Relaxed structures from a DFT study of interstitial Si at the threading edge (a-type) dislocation in SiC (P63mc)

They can include metastable forms and reference structures, such as a clean host or a free molecule. Learned potentials proposed many of the starting structures, and made any amorphous part.

The defect in the dipole's cell (C240Si241, charge +1, net moment 1 μB), relaxed in r2SCAN:
481
Lattice="13.9724 -16.1839 0.0157 16.7774 16.1839 -0.0009 0 0 10.0766" pbc="T T T"
Si 3.01 -3.276 0.005
Si 8.897 -3.333 0.009
Si 11.842 -3.199 0.009
Si 14.882 -3.144 0.009
Si 9.931 -0.521 0.008
Si 12.936 -0.442 0.007
Si 15.98 -0.381 0.012
Si 19.113 -0.26 0.038
Si 4.055 2.113 0.011
Si 7.642 2.104 0.024
Si 10.834 2.248 0.004
Si 9.004 4.921 0.002
Si 4.804 -0.776 0.077
Si 7.104 -0.802 0.111
C 5.955 -3.479 1.848
C 18.721 -0.112 1.843
C 14.859 -13.964 1.898
C 10.437 -11.253 1.887
C 13.504 -11.274 1.896
C 16.635 -11.305 1.907
C 8.999 -8.602 1.882
C 12.039 -8.607 1.892
C 15.118 -8.586 1.9
C 18.237 -8.55 1.906
C 21.332 -8.523 1.909
C 7.482 -6.018 1.876
C 10.5 -5.966 1.887
C 13.525 -5.906 1.896
C 16.612 -5.843 1.899
C 19.763 -5.697 1.911
C 22.9 -5.739 1.899
C 8.899 -3.366 1.885
C 3.024 -3.272 1.886
C 11.841 -3.224 1.898
C 14.87 -3.164 1.903
C 17.996 -3.051 1.912
C 24.64 -3.078 1.902
C 21.402 -2.883 1.886
C 7.283 -0.756 1.938
C 4.673 -0.685 1.926
C 1.844 -0.494 1.873
C 10.014 -0.541 1.886
C 12.936 -0.451 1.89
C 15.91 -0.386 1.895
C 26.579 -0.412 1.891
C 29.613 -0.444 1.894
C 23.548 -0.313 1.877
C 4.115 2.099 1.897
C 7.502 2.063 1.905
C 10.762 2.22 1.895
C 13.857 2.304 1.887
C 25.519 2.306 1.877
C 28.534 2.251 1.889
C 16.814 2.418 1.871
C 19.722 2.546 1.851
C 22.619 2.466 1.853
C 5.821 4.826 1.893
C 8.972 4.897 1.901
C 12.094 4.98 1.892
C 15.146 5.043 1.884
C 24.2 5.016 1.874
C 18.154 5.096 1.877
C 21.185 5.113 1.879
C 22.724 7.635 1.876
C 10.467 7.681 1.891
C 13.561 7.699 1.887
C 16.612 7.71 1.883
C 19.653 7.679 1.879
C 21.201 10.205 1.873
C 18.181 10.321 1.882
C 12.063 10.386 1.885
C 15.144 10.372 1.884
C 16.826 13.027 1.885
C 13.78 13.059 1.886
Si 13.232 -14.86 2.524
Si 11.933 -12.16 2.523
Si 15.028 -12.18 2.523
Si 10.504 -9.493 2.523
Si 13.568 -9.493 2.525
Si 16.674 -9.486 2.526
Si 19.79 -9.498 2.526
Si 8.999 -6.865 2.522
Si 5.947 -6.829 2.521
Si 12.026 -6.84 2.525
Si 15.089 -6.787 2.526
Si 18.212 -6.698 2.527
Si 21.325 -6.662 2.529
Si 4.45 -4.259 2.515
Si 7.45 -4.301 2.515
Si 10.412 -4.215 2.523
Si 13.397 -4.122 2.527
Si 16.489 -4.043 2.53
Si 26.16 -4.015 2.53
Si 22.991 -3.923 2.532
Si 19.712 -3.814 2.541
Si 5.969 -1.78 2.511
Si 8.713 -1.62 2.523
Si 3.193 -1.51 2.533
Si 11.543 -1.438 2.523
Si 14.503 -1.378 2.525
Si 17.539 -1.286 2.536
Si 24.992 -1.308 2.521
Si 28.042 -1.35 2.526
Si 21.985 -1.156 2.535
Si 5.726 0.968 2.469
Si 9.272 1.182 2.506
Si 2.385 1.254 2.504
Si 12.414 1.324 2.516
Si 15.436 1.397 2.52
Si 23.98 1.45 2.517
Si 26.957 1.358 2.521
Si 18.332 1.574 2.51
Si 21.144 1.693 2.547
Si 4.215 3.917 2.501
Si 7.418 3.901 2.502
Si 10.583 4.025 2.512
Si 13.668 4.094 2.517
Si 25.664 4.074 2.518
Si 16.679 4.172 2.517
Si 22.668 4.214 2.521
Si 19.678 4.273 2.519
Si 8.926 6.733 2.516
Si 12.032 6.782 2.517
Si 15.096 6.812 2.519
Si 18.129 6.835 2.52
Si 21.183 6.834 2.522
Si 24.236 6.756 2.519
Si 19.668 9.405 2.52
Si 10.485 9.499 2.514
Si 13.593 9.481 2.516
Si 16.645 9.465 2.519
Si 15.271 12.141 2.517
Si 18.274 12.071 2.52
Si 17.08 14.801 2.514
C 5.95 -1.869 4.327
Si 20.763 -0.052 4.299
C 13.276 -14.866 4.424
C 11.951 -12.17 4.418
C 15.044 -12.184 4.423
C 10.509 -9.505 4.414
C 13.576 -9.501 4.421
C 16.681 -9.488 4.428
C 19.792 -9.511 4.434
C 9 -6.878 4.405
C 12.024 -6.854 4.416
C 5.944 -6.84 4.401
C 15.087 -6.794 4.426
C 18.217 -6.701 4.434
C 21.328 -6.671 4.436
C 4.443 -4.288 4.386
C 7.451 -4.333 4.391
C 10.407 -4.243 4.405
C 13.374 -4.14 4.42
C 16.472 -4.051 4.432
C 23.003 -3.956 4.443
C 26.184 -4.024 4.43
C 19.735 -3.789 4.442
C 8.738 -1.699 4.401
C 3.236 -1.533 4.406
C 11.497 -1.467 4.416
C 14.442 -1.402 4.418
C 28.097 -1.363 4.421
C 17.447 -1.305 4.419
C 22.079 -1.264 4.415
C 25.055 -1.32 4.413
C 5.665 1.053 4.416
C 9.245 1.179 4.424
C 2.419 1.257 4.415
C 12.362 1.311 4.421
C 26.995 1.345 4.416
C 15.385 1.375 4.421
C 23.996 1.42 4.407
C 18.284 1.585 4.414
C 21.141 1.718 4.392
C 4.218 3.926 4.411
C 7.408 3.874 4.415
C 10.569 4.012 4.416
C 13.651 4.077 4.417
C 25.673 4.058 4.412
C 16.663 4.161 4.414
C 22.676 4.206 4.399
C 19.661 4.277 4.397
C 8.92 6.718 4.419
C 12.028 6.769 4.417
C 15.092 6.802 4.413
C 18.121 6.831 4.403
C 21.18 6.828 4.399
C 24.239 6.751 4.404
C 19.665 9.393 4.398
C 10.491 9.482 4.419
C 13.6 9.473 4.413
C 16.65 9.458 4.406
C 15.296 12.13 4.408
C 18.292 12.06 4.399
C 17.132 14.784 4.409
Si 14.891 -13.97 5.046
Si 10.452 -11.262 5.043
Si 13.519 -11.281 5.043
Si 16.642 -11.312 5.04
Si 9.003 -8.607 5.043
Si 12.042 -8.617 5.043
Si 15.118 -8.594 5.044
Si 18.237 -8.566 5.046
Si 21.33 -8.544 5.047
Si 7.478 -6.035 5.042
Si 10.493 -5.983 5.044
Si 13.513 -5.919 5.045
Si 16.601 -5.853 5.048
Si 19.76 -5.724 5.046
Si 5.951 -3.526 5.046
Si 8.887 -3.422 5.049
Si 3.05 -3.287 5.034
Si 11.807 -3.242 5.043
Si 14.826 -3.177 5.045
Si 24.683 -3.09 5.048
Si 4.787 -0.705 5.002
Si 26.654 -0.424 5.045
Si 23.648 -0.338 5.047
Si 7.489 2.018 5.039
Si 4.115 2.111 5.022
Si 10.733 2.211 5.04
Si 28.571 2.242 5.045
Si 13.816 2.286 5.045
Si 25.55 2.293 5.046
Si 22.645 2.484 5.049
Si 5.819 4.81 5.031
Si 8.962 4.87 5.028
Si 12.082 4.965 5.036
Si 15.131 5.033 5.041
Si 24.211 5.021 5.041
Si 18.137 5.103 5.042
Si 21.181 5.112 5.035
Si 22.722 7.63 5.04
Si 10.47 7.66 5.033
Si 13.562 7.69 5.037
Si 16.611 7.708 5.038
Si 19.651 7.676 5.038
Si 21.199 10.193 5.039
Si 18.191 10.316 5.036
Si 12.079 10.374 5.035
Si 15.159 10.365 5.036
Si 16.862 13.018 5.035
Si 13.822 13.052 5.032
Si 22.919 -5.774 5.05
Si 17.954 -3.052 5.055
Si 21.468 -2.976 5.069
Si 7.256 -1.02 5.098
Si 9.939 -0.56 5.065
Si 1.924 -0.505 5.056
Si 12.861 -0.47 5.051
Si 29.682 -0.454 5.052
Si 15.821 -0.403 5.05
Si 18.653 -0.126 5.067
Si 16.771 2.408 5.059
Si 19.681 2.578 5.057
C 14.876 -13.965 6.94
C 13.509 -11.269 6.933
C 16.632 -11.302 6.935
C 10.445 -11.248 6.928
C 9.006 -8.584 6.922
C 12.04 -8.598 6.93
C 15.117 -8.584 6.937
C 18.235 -8.566 6.944
C 21.332 -8.537 6.946
C 7.483 -6.004 6.916
C 10.492 -5.949 6.925
C 13.517 -5.898 6.934
C 16.609 -5.845 6.944
C 19.751 -5.726 6.945
C 5.951 -3.502 6.907
C 8.864 -3.352 6.914
C 3.042 -3.285 6.903
C 11.805 -3.219 6.927
C 14.846 -3.163 6.935
C 17.983 -3.067 6.946
C 24.617 -3.063 6.941
C 5.129 -0.786 6.875
C 6.764 -0.808 6.89
C 2.044 -0.51 6.938
C 9.788 -0.547 6.942
C 12.841 -0.462 6.936
C 29.695 -0.451 6.939
C 15.866 -0.405 6.935
C 26.624 -0.418 6.934
C 18.857 -0.298 6.927
C 23.58 -0.333 6.914
C 4.112 2.117 6.925
C 7.576 2.094 6.937
C 10.779 2.234 6.936
C 28.554 2.249 6.933
C 13.856 2.299 6.935
C 25.53 2.303 6.928
C 16.845 2.368 6.94
C 22.631 2.534 6.902
C 19.736 2.573 6.91
C 5.829 4.805 6.932
C 8.988 4.907 6.924
C 12.101 4.989 6.928
C 15.156 5.035 6.928
C 24.209 5.047 6.919
C 18.156 5.112 6.919
C 21.183 5.163 6.902
C 10.468 7.688 6.929
C 13.566 7.705 6.927
C 16.614 7.722 6.921
C 19.648 7.702 6.913
C 22.725 7.662 6.915
C 21.197 10.216 6.912
C 18.185 10.331 6.915
C 12.06 10.397 6.928
C 15.151 10.382 6.923
C 16.855 13.029 6.918
C 13.792 13.065 6.921
C 22.885 -5.729 6.95
C 21.324 -2.858 6.955
Si 4.578 -2.495 7.545
Si 22.328 0.831 7.534
Si 20.085 0.878 7.548
Si 16.529 -13.106 7.569
Si 13.369 -13.046 7.566
Si 11.996 -10.368 7.564
Si 15.086 -10.387 7.564
Si 18.23 -10.424 7.567
Si 8.969 -10.317 7.563
Si 7.49 -7.717 7.562
Si 10.522 -7.704 7.564
Si 13.566 -7.689 7.564
Si 16.659 -7.667 7.566
Si 19.775 -7.602 7.567
Si 22.877 -7.584 7.57
Si 5.956 -5.185 7.563
Si 8.959 -5.097 7.567
Si 11.962 -5.004 7.563
Si 15.015 -4.963 7.564
Si 18.125 -4.882 7.565
Si 24.498 -4.865 7.565
Si 21.314 -4.769 7.569
Si 7.337 -2.546 7.569
Si 10.235 -2.328 7.565
Si 13.239 -2.252 7.564
Si 16.304 -2.191 7.567
Si 26.276 -2.191 7.564
Si 19.476 -2.055 7.559
Si 23.097 -2.082 7.564
Si 3.761 0.342 7.566
Si 8.076 0.34 7.587
Si 0.574 0.448 7.559
Si 11.211 0.457 7.571
Si 14.259 0.52 7.57
Si 25.189 0.543 7.566
Si 28.232 0.482 7.568
Si 17.25 0.601 7.584
Si 5.838 2.932 7.569
Si 9.114 3.098 7.559
Si 12.261 3.198 7.562
Si 27.088 3.175 7.564
Si 15.299 3.262 7.569
Si 24.138 3.32 7.561
Si 18.237 3.384 7.567
Si 21.193 3.474 7.554
Si 7.385 5.782 7.554
Si 10.514 5.866 7.555
Si 13.606 5.921 7.559
Si 16.636 5.972 7.561
Si 19.658 5.989 7.56
Si 22.717 5.952 7.56
Si 21.19 8.506 7.559
Si 12.022 8.598 7.555
Si 15.099 8.611 7.557
Si 18.143 8.589 7.557
Si 19.73 11.155 7.556
Si 13.642 11.285 7.553
Si 16.709 11.261 7.554
Si 18.429 13.901 7.554
Si 15.394 13.96 7.552
C 8.956 -10.314 9.445
C 7.492 -7.703 9.442
C 5.96 -5.155 9.434
C 8.977 -5.08 9.449
C 4.521 -2.48 9.428
C 7.396 -2.504 9.435
C 3.57 0.372 9.434
C 8.274 0.381 9.443
C 22.04 0.836 9.429
C 20.4 0.873 9.438
C 27.047 3.185 9.449
C 15.345 3.279 9.45
C 24.103 3.317 9.431
C 18.286 3.383 9.433
C 21.199 3.513 9.421
C 16.652 5.975 9.445
C 19.663 6.001 9.439
C 22.72 5.964 9.437
C 21.195 8.516 9.44
C 15.097 8.618 9.449
C 18.14 8.595 9.444
C 19.716 11.161 9.445
C 13.623 11.294 9.449
C 16.692 11.27 9.448
C 18.378 13.913 9.445
C 15.342 13.969 9.447
C 14.445 -15.722 9.457
C 16.499 -13.096 9.472
C 13.33 -13.036 9.46
C 11.981 -10.36 9.456
C 15.075 -10.378 9.465
C 18.23 -10.421 9.473
C 10.523 -7.697 9.451
C 13.568 -7.677 9.461
C 16.664 -7.658 9.467
C 19.775 -7.585 9.474
C 22.877 -7.572 9.473
C 11.979 -4.986 9.458
C 15.035 -4.946 9.463
C 18.141 -4.866 9.469
C 24.483 -4.854 9.466
C 21.314 -4.759 9.474
C 10.29 -2.303 9.454
C 13.297 -2.234 9.461
C 16.368 -2.175 9.469
C 26.222 -2.184 9.464
C 19.558 -2.055 9.485
C 23.042 -2.081 9.466
C 11.325 0.481 9.451
C 14.363 0.538 9.457
C 28.144 0.491 9.457
C 17.405 0.618 9.458
C 25.056 0.553 9.454
C 5.843 2.894 9.467
C 9.148 3.117 9.466
C 12.305 3.215 9.458
C 7.387 5.789 9.461
C 10.526 5.88 9.459
C 13.621 5.932 9.452
C 12.019 8.608 9.453
Si 14.827 -13.959 10.085
Si 13.49 -11.262 10.083
Si 16.616 -11.297 10.086
Si 10.427 -11.237 10.08
Si 8.999 -8.575 10.08
Si 12.036 -8.589 10.082
Si 15.112 -8.577 10.083
Si 18.233 -8.562 10.084
Si 21.331 -8.53 10.087
Si 7.483 -5.981 10.081
Si 10.5 -5.94 10.082
Si 13.527 -5.885 10.082
Si 16.616 -5.834 10.08
Si 19.75 -5.727 10.086
Si 22.887 -5.729 10.077
Si 5.952 -3.438 10.064
Si 24.593 -3.053 10.079
Si 18.017 -3.048 10.086
Si 21.324 -2.895 10.059
Si 1.913 -0.497 10.068
Si 26.53 -0.404 10.081
Si 29.613 -0.44 10.085
Si 23.384 -0.292 10.072
Si 13.912 2.314 10.078
Si 25.482 2.317 10.074
Si 28.507 2.258 10.08
Si 16.905 2.388 10.073
Si 22.574 2.521 10.054
Si 19.807 2.557 10.059
Si 5.829 4.804 10.071
Si 12.121 5.001 10.077
Si 15.175 5.049 10.076
Si 24.192 5.049 10.075
Si 18.179 5.116 10.077
Si 21.187 5.182 10.083
Si 10.475 7.695 10.072
Si 13.57 7.715 10.074
Si 16.619 7.726 10.076
Si 19.653 7.716 10.078
Si 22.729 7.675 10.078
Si 21.202 10.238 10.077
Si 18.176 10.337 10.077
Si 12.054 10.405 10.069
Si 15.141 10.389 10.073
Si 16.82 13.041 10.076
Si 13.761 13.075 10.071

The defect in the dipole's cell (C240Si241, charge +1, net moment 1 μB), relaxed in r2SCAN:
481
Lattice="13.9724 -16.1839 0.0157 16.7774 16.1839 -0.0009 0 0 10.0766" pbc="T T T"
Si 9.007 -8.558 0.008
Si 7.477 -5.974 0.008
Si 10.494 -5.927 0.009
Si 2.995 -3.283 0.009
Si 8.883 -3.321 0.013
Si 11.827 -3.193 0.01
Si 24.551 -3.026 0.014
Si 9.927 -0.513 0.007
Si 12.939 -0.445 0.006
Si 26.536 -0.383 0.018
Si 29.615 -0.436 0.014
Si 23.371 -0.265 0.04
Si 4.072 2.104 0.017
Si 7.662 2.106 0.026
Si 10.859 2.251 0.004
Si 9.021 4.924 0.003
Si 21.2 5.182 0.01
Si 19.653 7.71 0.004
Si 21.193 10.236 0.004
Si 18.165 10.331 0.003
Si 16.804 13.039 0.004
Si 13.738 13.084 0.002
Si 4.788 -0.784 0.083
Si 7.088 -0.795 0.11
C 5.939 -3.486 1.849
C 23.754 -0.125 1.847
C 14.882 -13.969 1.902
C 13.524 -11.27 1.9
C 16.648 -11.324 1.909
C 10.476 -11.215 1.89
C 9.01 -8.579 1.886
C 12.049 -8.589 1.894
C 15.116 -8.599 1.902
C 18.225 -8.584 1.905
C 21.328 -8.526 1.911
C 7.473 -6.01 1.879
C 10.49 -5.947 1.89
C 13.512 -5.903 1.897
C 16.583 -5.873 1.899
C 19.706 -5.765 1.9
C 22.842 -5.672 1.914
C 3.004 -3.284 1.889
C 8.876 -3.342 1.89
C 11.821 -3.214 1.898
C 14.838 -3.174 1.899
C 17.925 -3.107 1.903
C 24.572 -3.027 1.916
C 21.149 -2.876 1.888
C 4.654 -0.703 1.929
C 7.244 -0.733 1.947
C 1.838 -0.501 1.877
C 10.004 -0.528 1.886
C 12.94 -0.454 1.89
C 15.935 -0.416 1.89
C 26.604 -0.383 1.902
C 29.618 -0.439 1.899
C 18.937 -0.312 1.877
C 4.144 2.081 1.9
C 7.541 2.068 1.908
C 10.797 2.229 1.896
C 13.899 2.292 1.888
C 16.9 2.337 1.877
C 28.571 2.269 1.894
C 25.603 2.388 1.878
C 19.789 2.481 1.857
C 22.684 2.528 1.857
C 5.837 4.815 1.895
C 8.99 4.903 1.903
C 12.114 4.987 1.895
C 15.182 5.012 1.887
C 18.184 5.06 1.877
C 21.196 5.113 1.883
C 24.232 5.053 1.881
C 22.723 7.641 1.881
C 10.457 7.709 1.897
C 13.565 7.699 1.89
C 16.618 7.693 1.885
C 19.65 7.671 1.881
C 21.188 10.201 1.876
C 18.166 10.312 1.885
C 12.036 10.409 1.889
C 15.129 10.369 1.888
C 16.806 13.023 1.891
C 13.749 13.069 1.895
Si 13.257 -14.856 2.529
Si 15.043 -12.188 2.526
Si 11.958 -12.144 2.528
Si 10.52 -9.464 2.528
Si 13.571 -9.492 2.529
Si 16.669 -9.511 2.528
Si 19.79 -9.511 2.527
Si 5.939 -6.824 2.525
Si 8.995 -6.847 2.527
Si 12.016 -6.826 2.528
Si 15.066 -6.804 2.528
Si 18.172 -6.752 2.528
Si 21.296 -6.663 2.53
Si 4.433 -4.265 2.518
Si 7.437 -4.294 2.52
Si 10.391 -4.196 2.526
Si 13.368 -4.122 2.528
Si 16.429 -4.078 2.527
Si 26.104 -3.987 2.536
Si 19.583 -3.943 2.532
Si 22.86 -3.793 2.544
Si 5.947 -1.793 2.515
Si 8.691 -1.591 2.528
Si 3.179 -1.525 2.535
Si 11.536 -1.429 2.524
Si 14.504 -1.387 2.524
Si 17.523 -1.333 2.522
Si 24.981 -1.264 2.536
Si 28.044 -1.34 2.533
Si 20.521 -1.146 2.531
Si 5.79 0.925 2.465
Si 2.408 1.243 2.506
Si 9.307 1.204 2.508
Si 12.447 1.324 2.517
Si 15.481 1.366 2.519
Si 26.999 1.389 2.528
Si 18.44 1.455 2.516
Si 24.082 1.566 2.519
Si 4.235 3.9 2.502
Si 7.44 3.901 2.503
Si 10.606 4.032 2.513
Si 13.693 4.085 2.518
Si 16.725 4.117 2.518
Si 25.712 4.133 2.525
Si 19.71 4.229 2.523
Si 22.7 4.256 2.524
Si 8.927 6.741 2.517
Si 12.03 6.796 2.519
Si 15.105 6.794 2.52
Si 18.137 6.808 2.521
Si 21.182 6.834 2.525
Si 24.248 6.785 2.524
Si 19.655 9.398 2.523
Si 10.444 9.548 2.517
Si 13.572 9.489 2.519
Si 16.632 9.453 2.521
Si 15.243 12.141 2.521
Si 18.253 12.062 2.524
Si 17.075 14.797 2.519
Si 21.26 1.687 2.552
C 5.937 -1.88 4.331
Si 21.697 -0.045 4.321
C 13.302 -14.864 4.429
C 11.973 -12.155 4.424
C 15.056 -12.193 4.426
C 10.523 -9.472 4.418
C 13.573 -9.501 4.424
C 16.67 -9.518 4.43
C 19.79 -9.523 4.436
C 8.995 -6.858 4.408
C 5.934 -6.833 4.404
C 12.01 -6.84 4.418
C 15.056 -6.815 4.426
C 18.164 -6.77 4.435
C 21.292 -6.674 4.438
C 4.426 -4.294 4.39
C 7.436 -4.325 4.394
C 10.383 -4.223 4.408
C 13.342 -4.14 4.42
C 16.402 -4.093 4.428
C 19.565 -3.984 4.443
C 26.116 -3.988 4.438
C 22.832 -3.769 4.445
C 8.712 -1.667 4.406
C 3.22 -1.549 4.408
C 11.49 -1.457 4.418
C 14.443 -1.411 4.418
C 17.449 -1.352 4.413
C 28.098 -1.355 4.426
C 20.406 -1.276 4.414
C 25.057 -1.274 4.422
C 5.717 1.025 4.418
C 2.441 1.246 4.42
C 9.274 1.196 4.425
C 12.395 1.311 4.421
C 15.434 1.346 4.416
C 18.418 1.419 4.41
C 27.042 1.376 4.426
C 24.128 1.587 4.418
C 21.266 1.713 4.399
C 4.236 3.909 4.413
C 7.428 3.877 4.417
C 10.59 4.018 4.417
C 13.671 4.069 4.417
C 16.71 4.094 4.414
C 25.725 4.13 4.419
C 19.698 4.216 4.402
C 22.713 4.268 4.401
C 8.92 6.725 4.42
C 12.019 6.787 4.419
C 15.097 6.781 4.415
C 18.128 6.798 4.407
C 21.177 6.828 4.403
C 24.251 6.787 4.408
C 16.634 9.445 4.41
C 19.65 9.386 4.401
C 10.437 9.545 4.422
C 13.573 9.483 4.418
C 15.265 12.131 4.414
C 18.269 12.051 4.403
C 17.126 14.779 4.413
Si 13.535 -11.279 5.048
Si 16.65 -11.332 5.043
Si 9.013 -8.58 5.048
Si 12.049 -8.598 5.048
Si 15.112 -8.609 5.047
Si 18.217 -8.603 5.048
Si 21.326 -8.546 5.049
Si 7.469 -6.025 5.045
Si 10.482 -5.963 5.046
Si 13.495 -5.917 5.047
Si 16.564 -5.889 5.049
Si 19.684 -5.805 5.05
Si 22.842 -5.698 5.049
Si 8.863 -3.399 5.05
Si 3.031 -3.299 5.038
Si 11.786 -3.233 5.045
Si 14.792 -3.19 5.045
Si 17.876 -3.125 5.047
Si 4.768 -0.728 5.006
Si 12.868 -0.473 5.049
Si 15.85 -0.436 5.045
Si 18.829 -0.344 5.048
Si 7.525 2.028 5.04
Si 4.142 2.093 5.025
Si 10.764 2.218 5.041
Si 13.857 2.276 5.043
Si 16.864 2.316 5.047
Si 5.833 4.801 5.033
Si 8.979 4.876 5.03
Si 12.097 4.973 5.036
Si 15.165 4.999 5.04
Si 18.17 5.059 5.042
Si 21.193 5.112 5.038
Si 24.247 5.067 5.049
Si 22.72 7.639 5.044
Si 10.452 7.691 5.035
Si 13.561 7.69 5.038
Si 16.614 7.688 5.04
Si 19.646 7.667 5.041
Si 21.184 10.19 5.043
Si 18.175 10.306 5.039
Si 12.043 10.402 5.039
Si 15.14 10.362 5.039
Si 16.841 13.014 5.039
Si 13.789 13.064 5.038
Si 14.913 -13.975 5.051
Si 10.49 -11.219 5.051
Si 5.934 -3.528 5.05
Si 21.076 -2.975 5.068
Si 24.605 -3.023 5.059
Si 7.218 -0.973 5.087
Si 1.919 -0.512 5.061
Si 9.934 -0.549 5.068
Si 26.681 -0.391 5.056
Si 29.687 -0.449 5.059
Si 23.815 -0.126 5.071
Si 28.61 2.258 5.053
Si 25.644 2.388 5.064
Si 19.76 2.492 5.053
Si 22.723 2.573 5.062
C 14.894 -13.967 6.945
C 13.525 -11.265 6.937
C 16.643 -11.314 6.938
C 10.47 -11.223 6.935
C 9.013 -8.565 6.926
C 12.046 -8.585 6.934
C 15.115 -8.593 6.939
C 18.23 -8.588 6.947
C 21.331 -8.54 6.948
C 7.476 -5.996 6.919
C 10.484 -5.936 6.927
C 13.505 -5.898 6.935
C 16.588 -5.865 6.943
C 22.854 -5.701 6.948
C 5.939 -3.502 6.911
C 3.027 -3.291 6.907
C 8.85 -3.34 6.916
C 11.79 -3.212 6.928
C 14.825 -3.173 6.934
C 17.948 -3.095 6.94
C 5.118 -0.791 6.879
C 6.754 -0.806 6.894
C 2.042 -0.515 6.942
C 9.788 -0.538 6.945
C 12.848 -0.463 6.936
C 15.883 -0.425 6.932
C 26.639 -0.398 6.942
C 29.7 -0.447 6.945
C 18.901 -0.338 6.914
C 23.621 -0.293 6.932
C 4.13 2.108 6.928
C 7.596 2.096 6.937
C 10.804 2.237 6.936
C 13.887 2.288 6.933
C 16.892 2.331 6.931
C 25.576 2.342 6.944
C 28.582 2.263 6.941
C 19.779 2.541 6.907
C 22.674 2.566 6.912
C 5.842 4.798 6.934
C 9.004 4.91 6.926
C 12.118 4.992 6.929
C 15.18 5.017 6.927
C 18.178 5.087 6.92
C 24.233 5.074 6.925
C 21.196 5.163 6.906
C 10.464 7.703 6.93
C 13.567 7.705 6.929
C 16.617 7.709 6.923
C 19.647 7.695 6.916
C 22.726 7.669 6.918
C 21.187 10.214 6.915
C 18.173 10.325 6.919
C 12.039 10.412 6.933
C 15.137 10.38 6.927
C 16.839 13.027 6.922
C 13.77 13.073 6.927
C 19.721 -5.758 6.951
C 24.58 -3.038 6.95
C 21.228 -2.855 6.955
Si 4.563 -2.501 7.549
Si 20.124 0.844 7.538
Si 16.546 -13.114 7.572
Si 13.393 -13.04 7.572
Si 12.017 -10.352 7.57
Si 15.099 -10.392 7.568
Si 18.238 -10.438 7.57
Si 8.991 -10.295 7.57
Si 7.491 -7.708 7.566
Si 10.527 -7.689 7.568
Si 13.569 -7.686 7.567
Si 16.655 -7.683 7.568
Si 19.765 -7.622 7.571
Si 22.867 -7.569 7.57
Si 5.946 -5.185 7.566
Si 8.95 -5.085 7.569
Si 11.953 -4.996 7.565
Si 15.001 -4.97 7.565
Si 18.099 -4.907 7.564
Si 21.272 -4.77 7.57
Si 24.472 -4.844 7.57
Si 7.321 -2.537 7.57
Si 10.224 -2.32 7.567
Si 13.228 -2.253 7.564
Si 16.287 -2.211 7.563
Si 26.257 -2.172 7.574
Si 19.442 -2.086 7.565
Si 23.06 -2.054 7.56
Si 3.759 0.337 7.571
Si 8.075 0.34 7.588
Si 0.579 0.448 7.565
Si 11.22 0.458 7.571
Si 14.279 0.506 7.566
Si 28.248 0.498 7.577
Si 17.29 0.562 7.566
Si 25.227 0.581 7.59
Si 22.367 0.866 7.551
Si 5.856 2.927 7.572
Si 9.136 3.099 7.559
Si 12.289 3.197 7.561
Si 15.34 3.238 7.562
Si 27.127 3.204 7.577
Si 18.276 3.354 7.563
Si 24.177 3.351 7.573
Si 21.217 3.473 7.558
Si 7.396 5.779 7.555
Si 10.526 5.875 7.556
Si 13.626 5.915 7.558
Si 16.657 5.955 7.56
Si 19.669 5.981 7.563
Si 22.729 5.959 7.565
Si 21.187 8.505 7.562
Si 12.019 8.608 7.557
Si 15.1 8.607 7.559
Si 18.142 8.582 7.56
Si 19.718 11.15 7.559
Si 13.627 11.291 7.557
Si 16.697 11.257 7.558
Si 18.417 13.896 7.558
Si 15.38 13.964 7.557
C 7.494 -7.696 9.446
C 5.951 -5.156 9.437
C 4.506 -2.486 9.43
C 7.38 -2.498 9.44
C 3.565 0.368 9.437
C 8.27 0.38 9.446
C 20.417 0.847 9.433
C 22.057 0.861 9.441
C 15.385 3.255 9.45
C 24.135 3.343 9.438
C 18.32 3.357 9.434
C 21.219 3.513 9.425
C 16.673 5.96 9.446
C 19.675 5.995 9.441
C 22.732 5.97 9.443
C 21.193 8.514 9.443
C 18.14 8.589 9.447
C 19.705 11.155 9.447
C 18.364 13.909 9.449
C 14.447 -15.721 9.462
C 16.516 -13.104 9.474
C 13.354 -13.03 9.465
C 15.091 -10.383 9.468
C 18.24 -10.437 9.475
C 8.978 -10.295 9.45
C 12.005 -10.345 9.46
C 10.53 -7.683 9.455
C 13.574 -7.674 9.463
C 16.662 -7.673 9.468
C 19.767 -7.607 9.473
C 22.869 -7.555 9.478
C 8.968 -5.069 9.453
C 11.973 -4.979 9.46
C 15.024 -4.954 9.463
C 18.116 -4.891 9.465
C 21.274 -4.759 9.476
C 24.458 -4.834 9.473
C 10.277 -2.295 9.456
C 13.284 -2.235 9.46
C 16.345 -2.195 9.464
C 26.199 -2.165 9.475
C 19.502 -2.082 9.467
C 22.986 -2.057 9.486
C 11.331 0.482 9.452
C 14.376 0.525 9.456
C 28.155 0.507 9.465
C 17.432 0.58 9.454
C 25.08 0.589 9.467
C 5.861 2.888 9.47
C 9.171 3.118 9.466
C 12.333 3.214 9.459
C 27.085 3.213 9.455
C 7.399 5.785 9.463
C 10.54 5.889 9.462
C 13.644 5.927 9.454
C 12.02 8.617 9.456
C 15.101 8.615 9.452
C 13.61 11.301 9.454
C 16.681 11.268 9.452
C 15.327 13.973 9.453
Si 14.845 -13.96 10.089
Si 13.509 -11.257 10.088
Si 16.629 -11.308 10.09
Si 10.454 -11.213 10.086
Si 12.045 -8.576 10.086
Si 15.114 -8.584 10.086
Si 18.23 -8.583 10.084
Si 21.331 -8.533 10.088
Si 13.518 -5.884 10.084
Si 16.597 -5.854 10.082
Si 19.72 -5.756 10.078
Si 22.857 -5.703 10.089
Si 5.939 -3.439 10.066
Si 14.86 -3.154 10.084
Si 17.975 -3.08 10.079
Si 21.233 -2.894 10.062
Si 1.909 -0.501 10.073
Si 15.987 -0.403 10.08
Si 19.102 -0.292 10.074
Si 13.942 2.304 10.078
Si 28.534 2.272 10.087
Si 16.947 2.352 10.073
Si 25.523 2.354 10.081
Si 19.843 2.53 10.057
Si 22.609 2.546 10.064
Si 5.843 4.796 10.073
Si 12.14 5.004 10.078
Si 15.201 5.031 10.077
Si 18.201 5.094 10.076
Si 24.215 5.072 10.082
Si 10.473 7.71 10.076
Si 13.574 7.715 10.076
Si 16.624 7.715 10.078
Si 22.731 7.68 10.082
Si 12.035 10.42 10.072
Si 15.13 10.389 10.076
